First-principles data

Within LAK on r2SCAN geometries, an O atom (neighbours Zn at 1.95 Å (which has 3 O), Zn at 2.07 Å (4 O), In at 2.16 Å (5 O), In at 2.20 Å (5 O); 2.7 Å from the defect) at an O vacancy holding two H (charge 0; as two H on metals; the missing O was bonded to 1 In, 1 Ga and 2 Zn; nearest metals Ga at 1.8 Å, Zn at 2.0 Å, In at 2.2 Å, Zn at 2.3 Å and In at 3.6 Å) in InGaZnO4 quenched into the amorphous state at 270 K ps⁻¹ (remark: such values missed their lab check; a learned potential made the glass) is found to have a quadrupole coupling C_Q of ¹⁷O of 1.45 MHz and a field-gradient asymmetry η of 0.82.